First-principles data

GaN (wurtzite), Sc content 16.7% of cation sites (cell and ions relaxed to zero stress, single Ga₄₀Sc₈N₄₈ SQS cell) was studied in DFT (r2SCAN) (remark: not checked against measurements), where its clamped static relative permittivity perpendicular to the c axis equals 10.19 and its ε_33^S (static) equals 11.78.
GaN (wurtzite), Y content 33.3% of cation sites ((0001) film, biaxial strain ε = +2%, one quasi-random cation arrangement in a Ga₃₂Y₁₆N₄₈ cell) was studied in r²SCAN+rVV10 (remark: not checked against measurements), where its clamped static relative permittivity perpendicular to the c axis equals 12.20 and its ε_33^S (static) equals 16.42.
GaN (wurtzite), Y content 33.3% of cation sites (cell and ions relaxed to zero stress, single Ga₃₂Y₁₆N₄₈ SQS cell) was studied in DFT (PBEsol) (remark: not checked against measurements), where its clamped static relative permittivity perpendicular to the c axis equals 12.18 and its ε_33^S (static) equals 15.86.
GaN (wurtzite), Sc content 16.7% of cation sites ((0001) film, biaxial strain ε = +1%, one quasi-random cation arrangement in a Ga₄₀Sc₈N₄₈ cell) was studied in DFT (r2SCAN) (remark: not checked against measurements), where its clamped static relative permittivity perpendicular to the c axis equals 10.45 and its ε_33^S (static) equals 12.14.
Within r²SCAN+rVV10, Al₀.₆₇Sc₀.₃₃N (wurtzite), B content 16.7% of cation sites (cell and ions relaxed to zero stress, single Al₂₄Sc₁₆B₈N₄₈ SQS cell) is found to have a clamped static relative permittivity perpendicular to the c axis of 11.19 and an ε_33^S (static) of 16.51.
(Be, Sn)-codoped w-GaN with Be on 12.5% and Sn on 12.5% of cation sites (cell and ions relaxed to zero stress, single Ga₃₆Be₆Sn₆N₄₈ SQS cell) was studied in hybrid DFT (HSE06) (remark: not checked against measurements), where its clamped static relative permittivity perpendicular to the c axis equals 10.14 and its ε_33^S (static) equals 11.35.
(Ga, Gd)-codoped w-AlN with Ga on 16.7% and Gd on 16.7% of cation sites (cell and ions relaxed to zero stress, single Al₃₂Ga₈Gd₈N₄₈ SQS cell) was studied in hybrid DFT (HSE06), where its clamped static relative permittivity perpendicular to the c axis equals 9.58 and its ε_33^S (static) equals 11.47.
(Zn, Ta)-codoped w-AlN with Zn on 8.33% and Ta on 4.17% of cation sites (cell and ions relaxed to zero stress, single Al₄₂Zn₄Ta₂N₄₈ SQS cell) was studied in r²SCAN+rVV10, where its clamped static relative permittivity perpendicular to the c axis equals 8.35 and its ε_33^S (static) equals 9.94.
(Ca, Ti)-codoped w-AlN with Ca on 8.33% and Ti on 8.33% of cation sites ((0001) film, biaxial strain ε = 0%, one quasi-random cation arrangement in an Al₄₀Ca₄Ti₄N₄₈ cell) was studied in DFT (r2SCAN) (remark: not checked against measurements), where its clamped static relative permittivity perpendicular to the c axis equals 9.03 and its ε_33^S (static) equals 11.37.
Within r²SCAN+rVV10, (Sr, Ti)-codoped w-AlN with Sr on 12.5% and Ti on 12.5% of cation sites (cell and ions relaxed to zero stress, single Al₃₆Sr₆Ti₆N₄₈ SQS cell) is found to have a clamped static relative permittivity perpendicular to the c axis of 10.28 and an ε_33^S (static) of 11.90.
Ga₀.₇₅Sc₀.₂₅N (wurtzite), In content 4.17% of cation sites (cell and ions relaxed to zero stress, single Ga₃₄Sc₁₂In₂N₄₈ SQS cell) was studied in DFT (r2SCAN) (remark: not checked against measurements), where its clamped static relative permittivity perpendicular to the c axis equals 10.56 and its ε_33^S (static) equals 12.66.
Within DFT-LDA, (Zn, Ti)-codoped w-AlN with Zn on 16.7% and Ti on 16.7% of cation sites ((0001) film, biaxial strain ε = +3%, one quasi-random cation arrangement in an Al₃₂Zn₈Ti₈N₄₈ cell) (remark: not checked against measurements) is found to have a clamped static relative permittivity perpendicular to the c axis of 10.99 and an ε_33^S (static) of 15.27.